amorphous In-Ga-Zn oxide (In:Ga:Zn = 4:2:3), O atom (neighbours In at 2.07 Å (which has 5 O), In at 2.11 Å (6 O), In at 2.11 Å (4 O); 3.25 Å from the defect) at an O vacancy holding one H (charge 0; as H on metal; the missing O was bonded to 3 In; nearest metals In at 2.0 Å, In at 2.0 Å, In at 2.3 Å, Zn at 2.8 Å and Zn at 3.0 Å) | HSE06 on r²SCAN geometries (remark: not checked against measurements; a learned potential made the glass; it may ionize in a larger cell; this form is never the stable one in HSE06) | isotropic ¹⁷O hyperfine coupling: -64.5 MHz | principal ¹⁷O hyperfine value (smallest in size): -55.9 MHz | principal ¹⁷O hyperfine value (middle in size): -56.3 MHz | principal ¹⁷O hyperfine value (largest in size): -81.4 MHz
zinc-blende indium phosphide (F-43m, #216), P_In–P_In complex, in the q = 0 charge state | r2SCAN (remark: such values missed their lab check, which had only other elements; one k-point can split like atoms by about 0.3 eV) | initial-state In 3d binding-energy shift from the perfect crystal (one atom 3.4 Å from the defect's centre, the lower in value of 2 sorts there): 0.14 eV | initial-state In 3d binding-energy shift from the perfect crystal (one atom 3.4 Å from the defect's centre, the higher in value of 2 sorts there): 0.46 eV | initial-state P 2p binding-energy shift from the perfect crystal (one atom 3.6 Å from the defect's centre): 0.75 eV | initial-state P 2p binding-energy shift from the perfect crystal (one atom 3.7 Å from the defect's centre): 0.38 eV | initial-state P 2p binding-energy shift from the perfect crystal (one atom 4.0 Å from the defect's centre): 0.61 eV | initial-state In 3d binding-energy shift from the perfect crystal (one atom 4.1 Å from the defect's centre): -0.08 eV
CoH(PF3)3* → CoH(PF3)2* + PF3* on Co/Si-terminated CoSi2(110) | rev-vdW-DF2 (remark: this method puts whole depositions too far uphill) | reaction energy (each species adsorbed separately): -0.53 eV
silicon dangling bond back-bonded to three carbon atoms near the interface of SiO2 with the (1-100) face of 4H-SiC, 0.2 Å into the 4H-SiC from interface 1, total charge 0, reaction: Si• + HF → Si-F + H | HISS (remark: one path at one site in one model; the released atom ends up bonded, not free; the products have a lower arrangement; not checked against measurements) | energy of the final state relative to the neutral dangling bond alone and HF in the gas: -0.18 eV
bond-breaking step CH3CH2I* → CH3CHI* + hydrogen adatom on rhodium (111) with a preadsorbed CH2CHCH2 density of 3.0 nm⁻², A = 1.01 nm² | optB88-vdW//rev-vdW-DF2 (remark: the same calculation in rev-vdW-DF2 missed its lab check on clean surfaces' barriers; the layer rearranges into a higher form than its reference, and a lower one may exist; an adsorbed state may be short-lived; the barrier may be too high, as the path starts above the reactants' lowest state) | reverse activation barrier from the separately adsorbed products: 0.58 eV
HF + Si(OH)2(OSiH3)(CH2CH2CH2NH2) → SiF(OH)2(CH2CH2CH2NH2) + SiH3(OH) (in water), purely implicit solvation in pure water, undissociated molecules at 1 M | r²SCAN-D4/SMD//B3LYP-D4 (remark: checked against only a few measurements; the continuum hydrates HF too weakly) | Gibbs energy of reaction at 25 °C: -37.7 kJ/mol
ferroelectric orthorhombic hafnium oxide, Mg_Hf–C_O complex, charge +4, at a 4-fold site of O, C1 symmetry, atom: the defect's Mg, with 4 O, 1 C and 1 Hf as neighbours | r2SCAN | single-atom (Einstein) wavenumber (stiffest axis, with all other atoms held): 511 cm-1 | single-atom (Einstein) wavenumber (middle axis, with all other atoms held): 426 cm-1 | single-atom (Einstein) wavenumber (softest axis, with all other atoms held): 191 cm-1
clean platinum (111) surface, ordered monolayer of the phosphonic acid C8H19O3P (R-PO(OH)2 → RPO3* + H2, R = octyl), molecules packed at 4.28 per nm², 2 to a cell | r²SCAN+rVV10 on rev-vdW-DF2 geometries (remark: this kind of calculation missed its lab check; such changes were mostly too negative) | change in work function on coating: -1.46 eV
polar Pca2₁ orthorhombic ZrO2, (101) film at -3% in-plane biaxial strain, single-domain switching via the tetragonal structure | r2SCAN (remark: not checked against measurements) | spontaneous polarization (half the charge switched along c): 58.5 μC/cm²
bare Ir(111), ordered monolayer of the carboxylic acid C11H5F17O2 (R-COOH → RCOO* + ½ H2, R = 1H,1H,2H,2H-perfluorodecyl) | BEEF-vdW on rev-vdW-DF2 geometries (remark: this kind of calculation missed its lab check) | packing density with the lowest energy per molecule (out of 2.24, 2.62 and 3.14): 3.14 molecules/nm²
HfZrO4 (HZO) (Pc, #7), H_i–Y_Zr complex, net magnetization 0 μB (q = 0), 1 μB (q = -1) | HISS (remark: one charge is never the lowest (negative U); from an extrapolated curve; such barriers missed their lab check, and real ones can be far lower) | classical capture barrier from the configuration-coordinate curves (electron capture at charge 0): 0.13 eV | Marcus capture barrier (electron capture at charge 0): 0.14 eV
reaction Ru(C6H6)(tmm)* → Ru(CH2C(CH)CH2)(C6H6)* + H* on Ru(0001) precovered with 7.5 NH per nm², 1.59 nm² cell, tmm: trimethylenemethane | r²SCAN+rVV10//rev-vdW-DF2 (remark: the same calculation in rev-vdW-DF2 missed its lab check on clean surfaces' barriers; the layer has a lower arrangement that the search missed) | activation barrier from the adsorbed reactant: 0.82 eV | energy of the transition state less that on the clean surface, both relative to the gas: 0.94 eV
SiO2 on polar-face GaN, N atom (bonded to 4 Ga at 1.93 to 1.97 Å; 3.9 Å from the defect's centre; 1.4 Å into the GaN from the interface at the Ga face (0001) of GaN) at an O vacancy with added 2 F (charge 0; 0.9 Å into the amorphous SiO2 from the interface at the Ga face (0001) of GaN) in a stack | HSE06 ΔSCF (remark: atoms' shifts narrowly missed their lab check; one small model of the interface) | core-level N 1s binding-energy shift (relative to the same atom without the defect): -0.31 eV
alpha-alumina (R-3c, #167), vanadium substitutional on Al, charge -1, spin 3/2, about C3 symmetry, nucleus: Al with 6 O at 1.86 to 1.99 Å, 3.51 Å from the atom with the most spin, mean of 3 alike | PBEsol on HSE06 geometries | quadrupole coupling eQVzz/h of ²⁷Al: -5.06 MHz | net spin on the atom (in its Voronoi cell): 0.004 electrons
HF + Se(GeH3)(GeH2OH) → SeH(GeH3) + GeH2F(OH) (in water), purely implicit solvation in pure water, undissociated molecules at 1 M | ωB97M-V/SMD//B3LYP-D4 (remark: checked against only a few measurements; the continuum hydrates HF too weakly) | Gibbs energy of reaction at 25 °C: -15.8 kJ/mol | electronic energy of reaction: -3.0 kJ/mol
bare Ti(0001) surface, surface Ti atom (bonded to H and 9 Ti; level with the adsorbate-free surface's top heavy atom; one of 4 alike) beside the adsorbed product of the step H2 → H* + H* (H2 dissociates at a bond to H), at a coverage of 0.84/nm² | r²SCAN on r²SCAN+rVV10 geometries (remark: the product may have lower forms) | Bader charge of Ti (ground state): 0.00 e | Bader charge of Ti (with the core hole, counting its charge): -0.55 e